## zinc-blende ZnSe, Co_i defect
DD-RSH-CAM results
shortest Co–Se bond length, q = +2: 2.46 Å
shortest Co–Zn bond length, q = +1: 2.61 Å